Computed values

Crystal; Case; Method; Remark; Common logarithm of the rate coefficient in s⁻¹ for reaction from the adsorbed state at T = 300 °C; Common logarithm of the rate coefficient in s⁻¹ for reaction from the adsorbed state at T = 400 °C
α-cristobalite SiO2(101) with 4.9 single silanols per nm²; "reaction O-SiH2(NEt2)* + NH3 → O-SiH(NH2)(NEt2)* + H2 (co-reactant's ligand exchange; following O-H* + SiH2(NEt2)2 → O-SiH2(NEt2)* + HNEt2; the grafted Si is bonded to one O of the surface), 1.63 nm² cell"; transition-state theory on rev-vdW-DF2//r2SCAN+rVV10; "r2SCAN+rVV10 missed its lab check on barriers; a higher saddle may lie on the way"; 0.6; 2.2